Simulation summary

r²SCAN+rVV10 gives SiBr4 adsorbed on bare Rh(111) (coverage 1.01 per nm², intact) (remark: at best metastable, as a reacted form is lower in r2SCAN+rVV10) a shortest bond from adsorbate Br to surface Rh of 2.64 Å and a largest change in Br-Si bond length on adsorption of 0.045 Å.